First-principles data

| crystal | case | theory | remark | C_Q (e²qQ/h) of ⁷¹Ga [MHz] |
|---|---|---|---|---|
| amorphous InGaZnO4 | Ga atom (bonded to 4 O; 2.83 Å from the defect) at interstitial H (charge -1; as H on metal; nearest metals Zn at 1.8 Å, In at 2.0 Å, Ga at 2.8 Å, Ga at 3.1 Å and In at 3.2 Å) | LAK on r2SCAN geometries | such values missed their lab check; a learned potential made the glass; usually not the lowest form at this charge; the sign means little, as η is near 1 | -14.0 |